DFT results

Formula  Space group  System  Method  Remark  Result
tetragonal FePd6In  P4/mmm  zinc atom occupying an indium lattice site (Zn_In), 1 in 4  DFT-PBEsol  -  substitution energy 0.5 eV
hexagonal TiNb2Zn6  P6/mmm  -  TM  doubtful: it includes the strain energy of another functional's geometry  enthalpy of formation -0.1 eV/atom